DFT results

Ca4RhAg3 in R-3m, (10-10) surface, 7.3 Å film by LDA (remark: doubtful) => density of states within about 0.2 eV of the Fermi level 0.373 states/eV per atom
Ge2 Mn2 Tm1 in I4/mmm, (100)-oriented surface, 3.9 Å thin film by PBEsol (remark: doubtful) => density of states within about 0.2 eV of the Fermi level 2.356 states/eV per atom
Cu2 Ir1 Mg4 in R3̄m, (0001)-oriented surface, 14.1 Å thin film by HSE06 => density of states within about 0.2 eV of the Fermi level 0.496 states/eV per atom
Ta1 Ti1 in P4/nmm, (001)-oriented surface, 12.9 Å thin film by vdW-DF3-opt1 => density of states within about 0.2 eV of the Fermi level 1.577 states/eV per atom